First-principles data

Formula	Symmetry	Method	Remark	Result
Nd2CoNiSi2	P-4m2	r²SCAN+rVV10	4f moments left out	net moment 0.26 μB/atom
Sc5Ru3	P4/mmm, tetragonal	r²SCAN	-	shear modulus 48 GPa; Young's modulus 123 GPa
Cu2BeSiTe4	Pmn21, orthorhombic	HSE	-	volume 25.2 Å³/atom
ordered Na0.5Li0.5Hf0.5Zr1.5N3	P3112, trigonal	GGA-PBEsol	-	energy of formation -1.51 eV/atom